Compound & Space group & Case & Method & Cleavage energy [J/m²] \\
\hline
CuAl2S4 & R3m & sheet, 2 layers & PBE+D3(BJ) & 0.83 \\
SnSSe & P3m1 & freestanding sheet, 2 layers & revPBE+D3(BJ) & 0.63 \\